Computed values

HSE06 predicts that pyrite platinum dinitride has a calculated energy gap of 2.42 eV.
PBEsol+D3 gives rock-salt indium(II) selenide (remark: doubtful: it includes the strain energy of another functional's geometry) an energy per atom referenced to the R3m structure of -5.77 meV/atom.
HSE06 predicts that ScCoFeGe2 (I-4m2, No. 119) (biaxially strained by -1.5% in the (001) plane) has a volume of 14.3 Å3/atom.
PBEsol gives ordered Ge0.75Si0.25 (Pmma, No. 51) a volume of 22.0 Å3/atom.
PBEsol gives B20-type manganese monogermanide (at 15 gigapascals) a lowest zone-center optical phonon frequency (negative if imaginary) of 155.1 cm-1.
HSE06 gives CdIn2SiO6 (R-3, No. 148) a density of 6.833 g cm⁻³, a nearest-neighbor distance averaged over all atoms of 1.910 Å, a length of lattice vector a of 5.429 Å, a c-axis lattice parameter of 13.31 Å and an average nearest-neighbor distance at the 3-coordinate In site of 2.088 Å.
PBEsol predicts that GaAlBSbP2 (C2) has a shear modulus (VRH average) of 49.20 GPa, a Hill-averaged Young's modulus of 124.0 GPa, an ω_max(Γ) of the simulation cell of 602.1 cm-1, a ΔH_mix relative to GaAlBP3 (Imm2) and GaAlBSb3 (Imm2) of 71.53 meV/atom, a polycrystalline Poisson's ratio ν (Hill average) of 0.260 and a Vickers hardness (empirical model) of 7.430 GPa.
r2SCAN+D3(BJ) gives RbInSbH (P3m1, No. 156) (remark: doubtful) a mean high-frequency relative permittivity of 7.830 and a n_∞ (orientational average) of 2.798.
HSE06 gives NaSr4B3N6 (Im-3m) (on the lattice of NaBa4B3N6) a calculated lowest direct bandgap of 3.242 eV.
optPBE-vdW predicts that Sr2MnPbTe4 (P2/m, No. 10) has a heat of formation of -0.96 eV/atom.
PBEsol gives ordered CdTe0.25Se0.75 (P-43m, No. 215) an ω_max(Γ) of the simulation cell of 177.4 cm-1 and a ΔH_mix relative to CdTe (F-43m) and CdSe (F-43m) of 10.59 meV/atom.
HSE06 predicts that BAlAs2 (Pmm2, No. 25) (biaxially strained by +1.5% in the (001) plane) has a lowest zone-center optical phonon frequency (negative if imaginary) of 79.36 cm-1.
r²SCAN gives MnRh (Pmma, No. 51) (remark: not the ground state; doubtful) a lowest zone-center optical phonon frequency (negative if imaginary) of 124.8 cm-1.
MS0 predicts that YHfGe (P4/nmm) has a heat of formation of -0.72 eV/atom.
SCAN+rVV10 predicts that TiNi2 (Fd-3m) (+1.6% uniaxial strain along [001]) has a calculated energy gap of 0.00 eV.
HSE06 predicts that Tl3AsO4 (P63) has a calculated lowest direct bandgap of 3.749 eV.